When BaMg2RhH8 (P-3m1) is calculated with r2SCAN+rVV10, the spectral width of the transparent region above the lowest plasmon frequency is 2.58 eV, the width of the photon-energy range with indefinite permittivity is 0.00 eV, the C*ab is 17, the lightness index L* is 27, the a* (+ red, − green) is 13 and the b* component in CIE L*a*b* color space is -10.

We ran r2SCAN on AgBr8 (silver bromide) (C2/m) and found that its spectral width of the transparent region above the lowest plasmon frequency is 0.28 eV, its width of the photon-energy range with indefinite permittivity is 0.65 eV, its C*ab is 11, its lightness index L* is 64, its a* (+ red, − green) is -4 and its b* component in CIE L*a*b* color space is 10.